First-principles data

Crystal; Case; Theory; Hf–O distance (bond broken in the reaction) [Å]; Mayer bond index of the Hf-O bond that the reaction cleaves; Hf-O internuclear distance for the bond formed in going from reactants to products [Å]; MBO(Hf–O) for the bond formed during the reaction; Si-O internuclear distance for the bond formed in going from reactants to products [Å]; MBO(Si–O) for the bond formed during the reaction
reactant complex of the gas-phase reaction Hf(CH3O)(MeCp)2(CH3) + Si(O)(OSiH3)2 → Hf(OSi(OCH3)(OSiH3)2)(MeCp)2(CH3); "singlet; second reactant: a molecular model of a silanone, which is an Si=O; surface modeled: silica"; ωB97X-D3(BJ); 2.33; 0.28; 4.10; 0.00; 1.70; 0.85